Calculated properties

compound & symmetry & system & method & remark & computed band gap (at a rigid opening of 2.2 Å) [eV] \\
\hline
Si & Fd$\bar{3}$m & cleavage along a (111) plane doped with Ti at Si sites, Ti coverage 1.95 atoms nm⁻² or 1 per 4 primitive 1×1 cells, no net cell charge, cleavage through a 2.36 Å interlayer gap & DFT-r2SCAN & on a k-mesh that may miss the band edges & 0.00 \\